Zr5AgSn3 [P63/mcm], (0001) surface, ending in half a plane of Zr2Ag over Zr3Sn3 by DFT (r2SCAN) -> vertical relaxation of surface zirconium (negative towards the centre of the slab) -0.26 angstrom, vertical relaxation of surface silver (negative towards the centre of the slab) -0.12 angstrom
orthorhombic La2Ir3Sb4 [Pnma, no. 62], (001) surface plane, terminated by Sb (out of IrSb), with a half layer of La, Ir (out of IrSb), Sb, La, IrSb2, Ir, Ir, IrSb2, La, Sb, IrSb, 2 La, IrSb and Sb beneath by DFT (r2SCAN) -> vertical relaxation of surface antimony (negative towards the centre of the slab) 0.03 angstrom
orthorhombic MnB4 [Pnnm, no. 58], (100) surface plane, terminated by a half layer of Mn, with B beneath by DFT (r2SCAN) -> vertical relaxation of surface manganese (negative towards the centre of the slab) 0.02 angstrom
orthorhombic CoSn2O5 [Cmcm, no. 63], (100) surface plane, CoSn2O5-terminated, with CoSn2O5 beneath by r²SCAN+U -> vertical relaxation of surface cobalt (negative towards the centre of the slab) -0.12 angstrom, vertical relaxation of surface tin (negative towards the centre of the slab) -0.07 angstrom